At the DFT-HSE06 level, a complex of copper in an interstitial position and a strontium atom occupying a hafnium lattice site in monoclinic HfO2 (energetically preferred configuration in each charge state) (remark: not checked against measurements) shows a relaxation volume ΔV_rel of the -1 charge state, Fermi energy at the valence band edge of 16.9 Å^3, a relaxation volume ΔV_rel of the -1 charge state, Fermi energy at the conduction band edge of 16.9 Å^3, a biaxial strain coefficient of the formation energy ((001) plane, tensile strain positive) in charge state -1, Fermi energy at the valence-band maximum of -412 meV/% and a dE^f/dε under [100] uniaxial tension, charge state -1, EF = EV of -150 meV/%.

At the optB88-vdW//rev-vdW-DF2 level, NH2 on MeCp-covered Rh(111) (MeCp coverage 1.9 nm⁻²) (1.57 nm² of surface per periodic cell) (remark: the same calculation in rev-vdW-DF2 missed its lab check on clean surfaces) shows an E_form using NH3 gas and H2 gas as references of -0.33 eV.

According to LAK ΔSCF on r²SCAN geometries, a Ga atom (neighbours O at 1.83, 1.84 and 1.86 Å; H at 1.63 Å; nearest metal Ga at 2.84 Å; 1.63 Å from the defect) at an O vacancy holding one H (charge +1; as H on metal; the missing O was bonded to 2 In and 2 Ga; nearest metals Ga at 1.9 Å, In at 2.1 Å, In at 2.3 Å, Ga at 2.5 Å and Ga at 3.7 Å) in a-InGaO (In:Ga = 1:2) (remark: not checked against measurements; a learned potential made the glass; the structure isn't a minimum in HSE06; without the cell's charged background, about 0.2 eV higher per unit of positive charge) has a ΔBE(Ga 2p) relative to the Ga mean in the defect-free film of 0.28 eV.

According to DFT-HSE06, N-on-O substitutional defect near the amorphous HfO2/amorphous InGaZn4O7 heterointerface (5.5 Å from interface 2 in a-HfO2, coordinated by 4 Hf) (remark: one site in one model) has a spin-only total magnetic moment of the supercell, charge state +5 of 0.00 μB, a minimum bond length at the N atom (N–O bond), charge state +5 of 1.222 Å and a q_IAO(N), charge state +5 of 0.32 e.